Within LDA, Cu₂AlInTe₄ [I4̄, tetragonal] is found to have a mean electron effective mass of 0.06 electron masses.
Within LDA (VWN), wurtzite AlN is found to have a mean electron effective mass of 0.31 electron masses.